Calculated properties

At the transition-state theory on r²SCAN+rVV10 level, the reaction OH* + MeSO3H → O3SMe* + H2O (surface group's replacement) on low-cristobalite SiO$_2$(101) with 4.9 single silanol groups per square nanometre (1.63 nm² cell) (remark: not checked against measurements) shows a log rate (base 10, s⁻¹ per free site) with the gas at 1 Torr as the initial state, at 200 °C of 0.4, a log rate (base 10, s⁻¹ per free site) with the gas at 1 Torr as the initial state, at 300 °C of 0.4, a log rate (base 10, s⁻¹ per free site) with the gas at 1 Torr as the initial state, at 400 °C of 0.4, a lg(k/s⁻¹), adsorbed state → TS, at 100 °C of -0.5, a lg(k/s⁻¹), adsorbed state → TS, at 200 °C of 2.2 and a lg(k/s⁻¹), adsorbed state → TS, at 300 °C of 4.0. At the r2SCAN level, an O atom (bonded to 2 In and 2 Zn at 1.99 to 2.50 Å) in melt-quenched amorphous InGaZnO$_4$ (quench rate 270 K/ps) (defect-free, quenched sample 2) (remark: such values missed their lab check; a learned potential made the glass; the sign means little, as η is near 1) shows a ¹⁷O quadrupolar coupling constant C_Q of 3.41 MHz and a quadrupole asymmetry parameter η of 0.92.